Within harmonic transition-state theory on RPBE//rev-vdW-DF2, the elementary step NH₃* + Cl* → NH₂* + HCl* on Co/Si-terminated CoSi₂(110) is found to have a log10(kf/s⁻¹) at 200 °C, per site at unit coverages of 0.3, a log10(kf/s⁻¹) at 300 °C, per site at unit coverages of 2.4, a log10(kf/s⁻¹) at 400 °C, per site at unit coverages of 3.9 and a log10 kb (s⁻¹ per site, unit coverages) at 300 °C of 8.4.
An F atom (bonded to Al of the surface; one of 2 alike) of reacted ClF3 (split into Cl (on Al and Ru), F (on Al and Ru) and 2 × F (on Al)) on clean RuAl(110) surface (surface coverage 1.00 nm⁻²) was studied in RPBE ΔSCF on r2SCAN+rVV10 geometries (remark: its lab check passed, but had no case like this; other products may be lower), where its F 1s core-level binding energy relative to EF (calibrated against one experimental peak) equals 684.06 eV.
Within r2SCAN+rVV10, Cr(CO)6 adsorbed on bare Ir(111) (coverage 0.98 per nm², reacted: split into CrC4O4 (on Ir) and 2 × CO (on Ir), 2 Cr-C bonds opened) (remark: this method missed its lab check; other products may be lower) is found to have a reactive adsorption energy from the gas (negative if exothermic) of -4.53 eV.
the reaction Al(CH3)(Cp)* → Al(Cp)* + CH3* on Al-terminated Al3Ti(110) was studied in harmonic transition-state theory on RPBE//rev-vdW-DF2, where its log10(kf/s⁻¹) at 200 °C equals 11.8, its log10(kf/s⁻¹) at 300 °C equals 12.0, its log10(kf/s⁻¹) at 400 °C equals 12.1 and its log10 kb (s⁻¹ per site, unit coverages) at 300 °C equals 9.0.
Within PBEsol, nitrogen atoms inserted at random interstitial positions in NiSi (nickel monosilicide) (Pnma, orthorhombic) (defect-to-lattice-site ratio 6.2:100) (remark: a cell changed shape, which a film might not allow) is found to have a typical dNN(N–N) of 3.88 Å, a typical distance d(N–Ni) to the closest Ni atom of 1.92 Å, a typical distance d(N–Si) to the closest Si atom of 1.73 Å, a typical dNN(Ni–Ni) of 2.58 Å, a typical distance d(Ni–Si) to the closest Si atom of 2.27 Å and a typical dNN(Si–Si) of 2.66 Å.
a free-standing (100) slab of monoclinic (P21/c) ZrO₂ with 6 cation layers (surface loading of 1 HF for every 28 Å² of each face) was studied in one-shot HSE06 on r2SCAN+rVV10 orbitals and geometries (remark: not checked against measurements; sensitive to the arrangement of H; the k-mesh can miss a band edge), where its average ionization potential of the two surfaces equals 9.00 eV, its electron affinity referenced to the mean vacuum level of the two surfaces equals 3.53 eV and its computed VBM–CBM gap (counting any surface states) equals 5.5 eV.
Within HSE06, interstitial Tc in silicon-I (charge -1, spin 1, about Td symmetry, nucleus: Si with 4 Si at 2.31 to 2.38 Å and 1 Tc at 2.46 Å, 2.46 Å from the atom with the most spin, mean of 4 alike) (remark: sensitive to the k-mesh; the isotropic part lacks core polarization) is found to have a ²⁹Si a_iso of -5.69 MHz and an axial spin-dipolar term b of the ²⁹Si A-tensor (A∥ = a_iso + 2b) of 4.38 MHz.
Within optB88-vdW//rev-vdW-DF2, the reaction MoH2(EtCp)2(g) + 14 H2O2(g) → Mo(s) + 14 CO2(g) + 24 H2(g) (remark: this method missed its lab check, putting depositions too far uphill) is found to have a reaction energy without zero-point or thermal corrections of -35.27 eV, a free energy of reaction, ΔGr, at 200 °C and a partial pressure of 1 bar for each gas of -52.67 eV, a free energy of reaction, ΔGr, at 300 °C and a partial pressure of 1 bar for each gas of -55.37 eV and a free energy of reaction, ΔGr, at 400 °C and a partial pressure of 1 bar for each gas of -58.11 eV.
Within PBEsol, the exchange of a solute Mo atom with a neighboring Nb vacancy in Nb (niobium) (Im3̄m, cubic) (jump distance 2.86 Å, fractional displacement (0.5, 0.5, 0.5)) (remark: not checked against measurements) is found to have a forward hop barrier of 0.95 eV.
The complex formed by Sb at the Si position and a vacancy on the Ge sublattice in zinc blende SiGe (F4̄3m, cubic) (alloy with ordered site occupancy, spin-only moment 1 μ_B at charge state 0, 0 μ_B at charge state -1) was studied in DD-r2SCAN (remark: the same atoms are lower as another defect; may be a broken-symmetry spin state; it has rearranged away from the named sites; a lower electronic state was found; the carrier changes its orbital on the way; a real capture probably passes through an excited state; one vibration describes it poorly; from an extrapolated curve; such barriers missed their lab check, and real ones can be far lower), where its classical barrier to electron trapping by the defect in charge state 0, from configuration-coordinate curves equals 0.04 eV.
Within r2SCAN+rVV10, SiMe(NMe2)3 adsorbed on hydroxylated α-Al2O3(0001), with 15.3 bridging OH per nm² (coverage 0.73 per nm², intact) is found to have an E_def(surface) of 0.03 eV, an E(adsorbate in adsorbed geometry) − E(relaxed free adsorbate) of 0.27 eV, an interaction energy between the deformed adsorbate and the deformed surface of -1.12 eV and an adsorption energy contribution from nonlocal vdW correlation of -0.61 eV.
Within r2SCAN+rVV10//rev-vdW-DF2, the reaction AlCl3* → AlCl2* + Cl* on Al/Co-terminated CoAl(110) (remark: the same calculation in rev-vdW-DF2 missed its lab check; it probably has a faster way to split; DFT didn't follow the whole path; the slab's lower magnetic state isn't used) is found to have a barrier height from the adsorbed reactant to the transition state of 0.20 eV and a TS energy vs. gas-phase reactant of -1.87 eV.